Calculated properties

beta-HgS (F-43m), neutral Hg$_{i}$, Hg-rich limit, 32-atom supercell by PBEsol (remark: doubtful: the cell, or its vacuum, may be too small for this result) -> defect formation enthalpy ΔH$_{f}$ 2.4 eV